Simulation summary

Pd5CoGe3 (space group #38)
functional: r2SCAN
ΔHf: -0.4 eV/atom

Ti3Cu4O8 (space group #10)
functional: r2SCAN
ΔHf: -2.1 eV/atom

PtTa6 (space group #166)
functional: r2SCAN
ΔHf: -0.2 eV/atom

BiWNb6 (space group #210)
functional: r2SCAN
ΔHf: 0.0 eV/atom